Si(100)-(2×1) with one NH2 and one H per dimer, all NH2 on the same side of the dimer row, reaction N-H* + SiMe3(NMe2) → N-SiMe3* + HNMe2 (first ligand exchange), 1.18 nm² supercell
functional: RPBE//r2SCAN+rVV10
remark: not checked against measurements
binding energy before reaction (negative if bound): 0.18 eV
reaction energy from separated reactants to separated products: 0.16 eV
E(adsorbed products) − E(separated reactants), before desorption: 0.32 eV
E_des of the gaseous product: -0.16 eV

α-cristobalite SiO2(101) with 4.9 single silanols per nm², reaction O-SiH(NMe2)2* + H → O-SiH(NMe2)* + HNMe2 (ligand's removal by a hydrogen atom; following O-H* + SiH(NMe2)3 → O-SiH(NMe2)2* + HNMe2; the grafted Si is bonded to one O of the surface), 1.63 nm² cell
functional: HSE06-D3(BJ)//r2SCAN+rVV10
remark: not checked against measurements
binding energy before reaction (negative if bound): -0.01 eV
reaction energy from separated reactants to separated products: 0.26 eV